First-principles data

We ran PBEsol on CuAuSn6Bi2 (C2) and found that its mean distance d_avg of the 8 nearest atoms from the Cu site is 2.802 Å.